Computed values

crystal, symmetry, method, remark, ΔE_f [eV atom⁻¹], experiment
Au2 Y3, P4/mbm, DFT-LDA, doubtful: it includes the strain energy of another functional's geometry, -0.74, -
Au1 Co1 Ge2 Ti2, Pmn21, DFT (PBEsol), -, -0.53, -
Cu1 O1, P42/mmc, DFT (PBEsol), -, -0.59, "Cu1 O1 (C2/c): formation enthalpy -37.2 kcal/mol, or -0.807 eV/atom (298 K)"
SnSiGe2, R3m, PET-MAD-S 1.6 (machine-learned potential), -, 0.08, -